[rev-vdW-DF2] nickel disilicide(111) surface [Fm3̄m], outer planes as cut: Ni/Si/Si/Ni at depths of 0.0/0.8/2.4/3.1 Å (remark: not checked against measurements): electron work function = 4.4 eV; vs measured: NiSi2 (Fm-3m): work function 5.03 eV
[r2SCAN molecular dynamics] initially clean Mo(110) with 4.8 Br atoms added per nm², recoil ejection of Br from the surface, PKA: outermost Br with 3 Br–Mo bonds to the surface, E_PKA = 4.395 eV, direction: outward normal, cell: 0.84 nm², temperature: 0 K, one trajectory (remark: the fragment may still share charge with the slab where its flight was stopped): maximum attractive force on the departing Br atom = 1.92 eV/Å, outward normal displacement of Br at peak force = 0.70 Å, zenith angle of the direction of travel as the ejected Br clears the surface = 4 deg, lateral kinetic energy of the Br atom as it clears the surface = 0.00 eV, slab kinetic energy as the Br atom clears the surface = 0.08 eV, maximum slab-atom displacement d_max as the Br clears the surface = 0.16 Å
[unimolecular rate theory on r2SCAN-D4//PBE0-D3(BJ)] gaseous Pt(CH3)3Cp, p = 10 Pa, p(N₂) = 100 Pa (remark: the same calculation in ωB97M-V missed its lab check on main-group rates; faster routes may be missing): lg(k_upper / s⁻¹) at 100 °C, one-step unimolecular decomposition, sum over channels = -9.6, lg(k_upper / s⁻¹) at 200 °C, one-step unimolecular decomposition, sum over channels = -3.7, lg(k_upper / s⁻¹) at 300 °C, one-step unimolecular decomposition, sum over channels = 0.2, lg(k_upper / s⁻¹) at 400 °C, one-step unimolecular decomposition, sum over channels = 2.9, temperature for an upper-limit total one-step unimolecular decomposition rate of 0.01 s⁻¹ = 240 °C
[HSE06] W₂As₃ [C2/m], r2SCAN-relaxed structure, b < c < a: ρ×λ figure of merit (constant mean free path, from the isotropic average of the conductivity tensor) = 32.4 ×10⁻¹⁶ Ω m²
[PBEsol] isolated H adatom on the clean p(2×2) buckled-dimer Si(100) surface (remark: the same calculation in r2SCAN+rVV10 missed its lab check on barriers; the search for paths was incomplete): adatom migration barrier for hopping in the most favorable direction = 1.573 eV, Ea for hopping along the second-fastest diffusion direction = 1.791 eV
[r²SCAN] a Si dangling bond (backed by three C) near the interface of Al2O3 on 4H-SiC(0001), 0.8 Å into the 4H-SiC from interface 1, the Si face, (0001), of 4H-SiC against Al2O3, total charge +1, reaction: Si-H + H in a bond of the channel → bare Si + H2 (remark: one path at one site in one model; an end point may not be fully relaxed; more than one step, with one saddle converged; the path dips below its end; only H's modes are counted; the same calculation in HSE06 missed its lab check): ΔE_ZPE‡ (forward, H) = -0.102 eV, ZPE correction to the forward barrier (D) = -0.072 eV, zero-point shift of the backward barrier, protium = 0.003 eV, ZPE correction to the reverse activation energy (D) = 0.002 eV, ZPE(final state) − ZPE(initial state), H isotope = -0.105 eV, ΔZPE of reaction for D = -0.074 eV
[B2GP-PLYP-D3(BJ)//ωB97X-D3(BJ)] reaction Co(CO)₂(NO)(PH₃)(g) → Co(CO)(NO)(PH₃)(g) + CO(g) (remark: not checked against measurements): dissociation energy at 0 K = 1.63 eV
[HSE06 on r2SCAN geometries] amorphous InGaZnO_x (In/Ga/Zn molar ratio 1/3/6), O atom (bonded to 1 Ga and 2 Zn; 3.10 Å from the defect) at interstitial H (charge -1; as a hydroxyl; nearest metals Ga at 2.4 Å, Zn at 2.5 Å, Zn at 2.6 Å, Zn at 2.7 Å and Ga at 2.9 Å) (remark: such values missed their lab check; a learned potential made the glass; metals trap two of the electrons, and in HSE06 such forms are almost never as stable as charge +1; includes a lasting rearrangement of the glass; the sign means little, as η is near 1): ¹⁷O quadrupole coupling constant (C_Q) = 4.50 MHz